TaRhNiCu in I-4m2, tetragonal
functional: optB88-vdW
formation energy per atom: -0.35 eV/atom